We ran DFT-r2SCAN on tetragonal Y2NiPtC in #123 and found that its Fermi-level density of states g(E_F) in the presence of SOC is 0.48 per eV per atom and its cohesive energy including spin-orbit coupling is 5.82 eV atom⁻¹.